DFT results

Within r²SCAN+rVV10, Ge₃N₃S₃Sb [P6₃] is found to have a volume per atom of 18.8 A^3/atom.
Within r2SCAN, Ba2YTcO6 [Fm-3m] is found to have a volume per atom of 14.7 A^3/atom.
Ba4P2S [Cc] was studied in r²SCAN+rVV10, where its compression modulus equals 37 GPa.
Within r²SCAN+rVV10, C₂₄Ga₄Li₁₁ [P3̄m1] is found to have a density of states at the Fermi level of 0.16 per eV per atom.
AuBe₂Pd [Fm3̄m] was studied in r2SCAN, where its net spin moment equals 0.00 μ_B/atom.
Ta5S2 [I4/mmm] was studied in r2SCAN, where its net spin moment equals 0.00 μ_B/atom.
Within PBEsol, AlLiSi₂Y₄ [I4/mcm] is found to have a net spin moment of 0.00 μ_B/atom.
the (101̄1) MoPb₁₂RbS₁₄ surface [R3̄] was studied in r²SCAN+rVV10, where its surface energy σ equals 0.42 J m-2.
Cu12Zn6Ge5TeSe24 [C2] was studied in HSE06, where its net spin moment equals 0.00 μ_B/atom.
BCaPt₄ [P6/mmm] was studied in r2SCAN, where its volume per atom equals 16.2 A^3/atom.
Within r²SCAN+rVV10, RaTiO3 [Pm-3m] is found to have a formation energy of -3.35 eV/atom.
Within PBEsol, SSiTi [P4/nmm] is found to have a theoretical density of 4.14 g cm⁻³, a decomposition energy (negative if stable) of -2 meV per atom and a density of states at the Fermi level of 0.25 per eV per atom.